triclinic ordered GeSe0.25S0.75 (P-1), Zr replacing Ge (Zr_Ge), ordered alloy, 2i site coordinated by 2 S and 1 Se, mean distance 2.48 Å by r²SCAN+rVV10 with HSE06 band edges (remark: such peaks were too low in GaN) → PL peak position for radiative electron capture by the +2 charge state 0.76 eV